Simulation summary

Within DFT-r2SCAN, HfMoGe (No. 62) is found to have a number of 5d electrons per hafnium atom in filled states of 3.1, an occupied Hf 5d band centre relative to E_F of -2.70 eV, a number of 4d electrons per molybdenum atom in filled states of 5.3, an occupied Mo 4d band centre relative to E_F of -2.71 eV, a number of 4s electrons per germanium atom in filled states of 1.2 and an occupied Ge 4s band centre relative to E_F of -9.96 eV.
Cd2MnS3 (Cm) was studied in DFT-r2SCAN, where its number of 4d electrons per cadmium atom in filled states equals 10, its centroid of the occupied Cd 4d PDOS (E_VBM = 0) equals -7.79 eV, its number of 3d electrons per manganese atom in filled states equals 5.3, its centroid of the occupied Mn 3d PDOS (E_VBM = 0) equals -2.22 eV, its number of 3p electrons per sulfur atom in filled states equals 5.2 and its centroid of the occupied S 3p PDOS (E_VBM = 0) equals -2.38 eV.